{"compound": "monoclinic HfO₂", "space_group": "P2₁/c, no. 14", "system": "oxygen vacancy complexed with tin incorporated on the hafnium sublattice, net charge +2, at the O lattice position having 3 Hf atoms 2.04 to 2.14 Å away", "method": "r²SCAN", "remark": "such values missed their lab check, which had only other elements; the frozen core may make Hf's shifts 10 to 20% too large", "initial-state Hf 4f binding-energy shift from the perfect crystal (one atom 2.9 Å from the defect's centre) [eV]": 0.49, "initial-state Hf 4f binding-energy shift from the perfect crystal (one atom 3.3 Å from the defect's centre, the lower in value of 2 sorts there) [eV]": 0.48, "initial-state Hf 4f binding-energy shift from the perfect crystal (one atom 3.3 Å from the defect's centre, the higher in value of 2 sorts there) [eV]": 0.60}
{"compound": "N vacancy in a stack of orthorhombic Hf0.5Zr0.5O2 between TiN(111) electrodes", "system": "6-fold Ti-coordinated site in the electrode, 3.5 Å from interface 1, 6.3×10¹³ cm⁻²", "method": "LAK", "remark": "one site in one model; not checked against measurements", "formation energy at the electrode's Fermi level (against N2 molecules) [eV]": 2.94}
{"compound": "amorphous HfO₂ layer between (001)-oriented TiN electrodes with an additional 5.2 oxygen atoms per square nanometre", "system": "N atom (bonded to 1 C at 1.37 Å, 2 Ti at 2.00 to 2.14 Å and 1 Hf at 2.44 Å; bonded to the added C; 1.2 Å outside the electrode's outer plane) at C on O's site (in the electrode's outer plane) in a stack", "method": "LAK ΔSCF on r2SCAN geometries", "remark": "atoms' shifts narrowly missed their lab check; one small model of the interface; the stack has a lower, rebuilt form; includes a wider rearrangement of the stack; atoms move off their sites", "core-level N 1s binding energy (from the Fermi level, calibrated to one measured line) [eV]": 396.80, "core-level N 1s binding-energy shift (relative to the mean line inside the electrode without the defect) [eV]": -0.44}
{"compound": "InMe3 adsorbed on bare rutile TiO2(110)", "system": "coverage 0.87 per nm², reacted: split into InC2H6 (on O) and CH3 (on O), 1 In-C bond opened", "method": "HSE06-D3//r2SCAN+rVV10", "remark": "not checked against measurements; electrons probably enter the slab's conduction band, so it's sensitive to the cell and method; depends on the slab's thickness; other products may be lower", "reactive adsorption energy from the gas (negative if exothermic) [eV]": -1.08}
{"compound": "polar tetragonal (P4mm) PbTiO₃(001) slab between the (001) faces of two short-circuited iridium electrodes", "system": "17 cation planes thick, ending in TiO2, fcc Ir strained to fit the film, abrupt single-domain model, planes counted from the interface that the polarization points away from", "method": "r2SCAN+rVV10", "remark": "not checked against measurements", "mean cation Bader charge in cation plane 13 [e]": 2.29, "mean cation Bader charge in cation plane 14 [e]": 1.43, "mean cation Bader charge in cation plane 15 [e]": 2.28, "mean cation Bader charge in cation plane 16 [e]": 1.43, "mean cation Bader charge in cation plane 17 [e]": 2.03}
{"compound": "Si(100)-(2×1), with one OH and one H on each dimer, and every OH on the same side of the row", "system": "Si atom (in SiH3; bonded to 3 H, and to O of the surface) of reacted Si2H6 (split into SiH3 (on Si) and H4OSi (with OH from the slab, with no bond to the surface)), coverage 0.85 per nm²", "method": "r2SCAN+rVV10", "remark": "other products may be lower", "shortest bond length Si-H [Å]": 1.48, "longest bond length Si-H [Å]": 1.49, "bond length Si-O (to the surface) [Å]": 1.64, "height above the adsorbate-free surface's top heavy atom [Å]": 1.7}
{"compound": "bare W(110)", "system": "C atom (in C8H10O2Ru; bonded to 3 C and Ru; one of 2 alike) of reacted tricarbonyl(2,3-dimethylbutadiene)ruthenium (split into C8H10O2Ru (on W) and CO (on W)), coverage 0.88 per nm²", "method": "r2SCAN ΔSCF on r2SCAN+rVV10 geometries", "remark": "not checked against measurements; other products may be lower", "initial-state part of the C 1s shift (relative to C bonded to 3 C and Ru in gaseous Ru(dmbd)(CO)3, after adding the adsorbate-free surface's work function) [eV]": 0.58}
{"compound": "TS2 of the aqueous Si(OSiH₃)₃-OH + H2O reaction assisted by H₃PO₄ (Si–O cleavage, cluster model of SiO₂)", "system": "3 further explicit waters, etchant at 1 mol/L, associative path; at this point: Si-O breaks", "method": "B3LYP-D4/C-PCM", "Si-O distance (bond to the leaving group) [Å]": 2.296, "magnitude of the imaginary frequency [cm-1]": 85}
{"compound": "the transition state of the gas-phase protolysis SiHCl3 + HN(CH3)2 → SiHCl2N(CH3)2 + HCl", "system": "singlet path", "method": "ωB97X-D3(BJ)", "Si-Cl distance (breaking bond) [Å]": 3.12, "Si-Cl Mayer bond order (breaking bond)": 0.18, "H-N distance (breaking bond) [Å]": 1.14, "H-N Mayer bond order (breaking bond)": 0.61, "Si-N distance (forming bond) [Å]": 1.81, "Si-N Mayer bond order (forming bond)": 0.91}
{"compound": "CF₂O(ads) → CF₂(ads) + O(ads) on the Mo(110) surface", "method": "harmonic transition-state theory on RPBE//rev-vdW-DF2", "log10 of the forward rate constant in s⁻¹ (200 °C)": 11.8, "log10 of the forward rate constant in s⁻¹ (300 °C)": 12.0, "log10 of the forward rate constant in s⁻¹ (400 °C)": 12.2, "log10 of the backward rate constant in s⁻¹ (300 °C, per site at unit coverages)": 3.0, "log10 of the reaction probability per collision from the gas (300 °C)": -0.6}
{"compound": "wurtzite-structure (B4) CoO(0001) with 5.7 bridging OH per nm², standing in for the native oxide of cobalt", "system": "MoF6 adsorbed, slab cell with a surface area of 1.40 nm²", "method": "transition-state theory on HSE06-D3(BJ)//r2SCAN+rVV10", "remark": "not checked against measurements; includes a rearrangement of the surface", "Arrhenius activation energy of molecular desorption (250 °C) [eV]": 3.00, "log10 of the rate constant of molecular desorption in s⁻¹ (150 °C)": -18.6, "log10 of the rate constant of molecular desorption in s⁻¹ (250 °C)": -11.7, "log10 of the rate constant of molecular desorption in s⁻¹ (350 °C)": -7.1, "log10 of the rate constant of molecular desorption in s⁻¹ (450 °C)": -3.8}
{"compound": "gas-phase reaction Ti(SiMe3)Cl3 → TiCl3 + SiMe3", "method": "a collision-limit estimate on CCSD(T)//PBE0-D3(BJ)", "remark": "not checked against measurements", "log10 of an upper bound on the high-pressure rate constant in s⁻¹ (200 °C)": -2.6, "log10 of an upper bound on the high-pressure rate constant in s⁻¹ (300 °C)": 1.2, "log10 of an upper bound on the high-pressure rate constant in s⁻¹ (400 °C)": 3.9}
{"compound": "gaseous OsOCl⁺", "system": "triplet, cation of: chlorooxoosmium", "method": "r2SCAN-D4//ωB97X-D3(BJ)", "remark": "the singlet is spin-contaminated, so the true gap may differ much; a ground state's spin is unsure", "electronic energy of the singlet relative to the triplet [eV]": 0.17}
{"compound": "a-InGaZnO (In:Ga:Zn = 1:3:2)", "system": "Zn atom (bonded to 4 O at 1.90 to 2.00 Å), quenched structure 3, no defects", "method": "r²SCAN", "remark": "such values missed their lab check; a learned potential made the glass", "quadrupole coupling C_Q of ⁶⁷Zn [MHz]": 18.7, "field-gradient asymmetry η": 0.68}
{"compound": "gaseous TaF4(NHtBu)", "system": "name: (tert-butylamido)tetrafluorotantalum", "method": "ωB97X-D3(BJ)", "largest F-Ta-N angle [degrees]": 116}
{"compound": "amorphous Ga₂O₃ (a-Ga₂O₃)", "system": "Ga atom (bonded to 4 O and 1 H; to 5 O without the defect; 1.93 Å from the defect) at an O vacancy holding one H (charge -1; as H on metal; the missing O was bonded to 3 Ga; nearest metals Ga at 1.3 Å, Ga at 1.6 Å, Ga at 2.6 Å, Ga at 3.5 Å and Ga at 3.5 Å)", "method": "r²SCAN", "remark": "not checked against measurements; a learned potential made the glass; metals trap two of the electrons, and in HSE06 such forms are almost never as stable as charge +1; without the cell's charged background, about 0.2 eV higher per unit of positive charge; with the core hole its sign may differ", "initial-state Ga 1s binding-energy shift (relative to its element's mean in the defect-free film) [eV]": -0.22, "initial-state Ga 1s binding-energy shift (relative to the same atom without the defect) [eV]": -0.14}
{"compound": "a-InGaZnO (In:Ga:Zn = 1:2:1)", "system": "Zn atom (bonded to 4 O; 3.71 Å from the defect) at an O vacancy holding two H (charge +2; as one H on metal and a hydroxyl; the missing O was bonded to 1 In, 2 Ga and 1 Zn; nearest metals Ga at 1.7 Å, Ga at 2.2 Å, In at 2.4 Å, Zn at 2.5 Å and Zn at 3.6 Å)", "method": "LAK on r2SCAN geometries", "remark": "such values missed their lab check; a learned potential made the glass", "quadrupole coupling C_Q of ⁶⁷Zn [MHz]": 17.6}
{"compound": "gaseous TiH2F⁻", "system": "triplet, anion of: fluorodihydridotitanium", "method": "ωB97X-D3(BJ)", "harmonic wavenumber (mode 1 of 6 in ascending order) [cm-1]": 294, "harmonic wavenumber (mode 2 of 6 in ascending order) [cm-1]": 302, "harmonic wavenumber (mode 3 of 6 in ascending order) [cm-1]": 469, "harmonic wavenumber (mode 4 of 6 in ascending order) [cm-1]": 603, "harmonic wavenumber (mode 5 of 6 in ascending order) [cm-1]": 1294, "harmonic wavenumber (mode 6 of 6 in ascending order) [cm-1]": 1324}
{"compound": "ZrO₂:(Nb,N) in the polar Pca2₁ phase, 3.12% cation-site Nb and 1.56% anion-site N", "system": "fully relaxed at zero stress, one Zr₃₁NbO₆₃N special quasirandom structure, uniform switching path that exchanges the polar and spacer layers", "method": "r2SCAN+rVV10", "remark": "not checked against measurements; the band's highest image may be no saddle; another path to the same state is lower", "switching barrier [meV per formula unit]": 102.3}
{"compound": "aqueous conversion of [Sc(HPO4)(H2O)5]⁺ (pentagonal bipyramidal, singlet, ligand bound by 2 phosphoryl O, protonated at phosphoryl O) to [Sc(HPO4)(H2O)6]⁺ (capped trigonal prismatic, singlet, ligand bound by 1 phosphoryl O, protonated at phosphoryl O)", "system": "balanced by liquid water; ligand, in any protonation state: phosphate", "method": "r2SCAN-D4/SMD//B3LYP-D4 with no outer waters", "remark": "not checked against measurements", "standard Gibbs energy change at 25 °C [kJ/mol]": 4.9}
{"compound": "clean Ru(0001) surface", "system": "surface Ru atom (bonded to 9 Ru, and to Cl of the adsorbate; level with the adsorbate-free surface's top heavy atom; one of 3 alike) beside reacted AlMe2Cl (split into CH3Al (on Ru), CH3 (on Ru) and Cl (on Ru)), surface coverage 0.99 nm⁻²", "method": "r2SCAN on r2SCAN+rVV10 geometries", "remark": "other products may be lower", "Bader charge of Ru (ground state) [e]": 0.07, "Bader charge of Ru (with the core hole, counting its charge) [e]": -0.20}
{"compound": "amorphous Si₃N₄ with 4.3×10¹⁴ cm⁻² NH₂ and 4.3×10¹⁴ cm⁻² NH", "system": "reaction N-H* + Mo(NtBu)2(NMe2)2 → N-Mo(NtBu)2(NMe2)* + HNMe2 (Mo(NtBu)2(NMe2)2 = bis(tert-butylimido)bis(dimethylamido)molybdenum) at a full inhibitor layer of acetic acid (bound by AcOH + NH2* → C2H3O2* + NH3; 4.3 per nm²), less one molecule per cell,, slab cell with a surface area of 1.16 nm²", "method": "rev-vdW-DF2//r2SCAN+rVV10", "remark": "not checked against measurements; its edge-sharing tetrahedra may be unusually reactive; one patch of a glass that a learned potential made; the separated products may be too high; the slab has a lower form", "reaction energy (from the separated reactants to the separated products) [eV]": -0.07}
{"compound": "4H-SiC", "system": "ruthenium incorporated on the silicon sublattice, polytype 4H, site Si_h, defect charge q = 0, defect conc. 1E20/cm3, directional avg.", "method": "PBEsol (partly with r2SCAN force constants) + T-matrix and Boltzmann transport", "remark": "the same calculation in r2SCAN missed its lab check; from a small supercell, whose images affect the defect strongly", "lattice thermal conductivity at 300 K (with only the defect's mass change) [W/(m K)]": 175, "lattice thermal conductivity at 300 K (with only the defect's force-constant change) [W/(m K)]": 287}
{"compound": "first-order saddle point on the gas-phase potential energy surface for MoO₂Br₂ + C₆H₅OH → MoO₂(OC₆H₅)Br + HBr", "system": "singlet path; second reactant: a molecular model of a phenolic hydroxyl; surface modeled: an oxidised carbon mask, or a resist", "method": "ωB97X-D3(BJ)", "magnitude of the imaginary frequency [cm-1]": 689, "total Hirshfeld charge on the first reactant's atoms [e]": -0.03}
{"compound": "isolated S⁰–Fe⁰ atom pair", "system": "energies in the center-of-mass system, classical scattering by the repulsive branch of the lowest state identified", "method": "scalar-relativistic ωB97M-V", "remark": "not checked against measurements", "momentum-transfer cross section (at 100 eV) [Å²]": 2.91, "momentum-transfer cross section (at 300 eV) [Å²]": 1.78, "momentum-transfer cross section (at 1000 eV) [Å²]": 0.902, "momentum-transfer cross section (at 3000 eV) [Å²]": 0.420}
{"compound": "saddle point for the gas-phase RhCl(PF₃)₂ + SiH₂Cl₂ → Rh(SiHCl₂)(PF₃)₂ + HCl silylation reaction", "system": "step 1 of the 2-step path with 2S+1 = 1", "method": "ωB97X-D3(BJ)", "magnitude of the imaginary frequency [cm-1]": 16, "Rh-H distance (additional bond between the two reactants) [Å]": 1.58, "Rh-H Mayer bond order (additional bond between the two reactants)": 0.78, "total Hirshfeld charge on the first reactant's atoms [e]": 0.11}
{"compound": "interstitial C in a stack of amorphous SiO2 between Ru(0001) electrodes with 1.1 more O per nm²", "system": "1.0 Å from the electrode's outer plane at interface 1, 10.5×10¹³ per cm²", "method": "HSE", "remark": "one site in one model; run without spin", "number of Bader electrons that the electrode gains from the defect": -0.62, "Bader charge of the C atom [e]": -0.65}
{"compound": "tetragonal ScCu₂", "space_group": "I4/mmm, no. 139", "method": "TASK", "remark": "not checked against measurements", "ballistic conductance per area (across the (001) plane) [×10¹⁵ S/m²]": 0.454, "ballistic conductance per area (across the (100) plane) [×10¹⁵ S/m²]": 0.517, "ballistic conductance per area (across the (110) plane) [×10¹⁵ S/m²]": 0.558, "ballistic conductance per area (across the (101) plane) [×10¹⁵ S/m²]": 0.522, "ballistic conductance per area (across the (111) plane) [×10¹⁵ S/m²]": 0.553, "ballistic conductance per area (mean over all planes) [×10¹⁵ S/m²]": 0.523}
{"compound": "gaseous GeHF3", "system": "name: trifluorogermane", "method": "PBE0-D3(BJ)//ωB97X-D3(BJ)", "remark": "not checked against measurements", "adiabatic ionization energy [eV]": 13.03, "adiabatic electron affinity [eV]": 0.68, "anion vertical detachment energy [eV]": 2.96}
{"compound": "a-InGaZnO (In:Ga:Zn = 2:1:1)", "system": "O atom (bonded to 2 In and 1 Ga; 2.94 Å from the defect) at interstitial H (charge +1; as a hydroxyl; nearest metals Ga at 2.4 Å, In at 2.7 Å, In at 2.8 Å, Ga at 2.9 Å and Zn at 3.0 Å)", "method": "r²SCAN", "remark": "such values missed their lab check; a learned potential made the glass", "quadrupole coupling C_Q of ¹⁷O [MHz]": 5.12, "field-gradient asymmetry η": 0.63}
{"compound": "non-crystalline Ga-Zn oxide of metal composition Ga:Zn = 2:1", "system": "Zn atom (bonded to 5 O at 1.99 to 2.16 Å), quenched structure 1, no defects", "method": "r2SCAN with semicore states", "remark": "such values missed their lab check; a learned potential made the glass", "quadrupole coupling C_Q of ⁶⁷Zn [MHz]": 17.9}
{"compound": "Si(001)-(2×1) with all other surface sites capped by H", "system": "reaction Si3H8(g) → Si2H5* + SiH3* (dissociative adsorption; Si2H5 goes to the Ge atom and SiH3 to the Si atom) at the two atoms of one dimer (bare Si and bare Ge), lateral cell area of 2.36 nm²", "method": "rev-vdW-DF2//r2SCAN+rVV10", "remark": "not checked against measurements", "adsorption energy before reaction (negative if bound) [eV]": -0.59, "reaction energy (from the separated reactants to the product) [eV]": -2.29}